Calculated properties

DFT (PBEsol) predicts that CuSbSn [R-3m] has a lattice constant a of 4.532 Å, a lattice constant c of 22.68 Å, a density of 7.509 g/cm³ and a mean distance to the nearest neighbour of 2.770 Å.
TPSS predicts that Ti3S4Te2 [P-3m1] has a density of states within about 0.2 eV of the Fermi level of 0.387 states/eV per atom.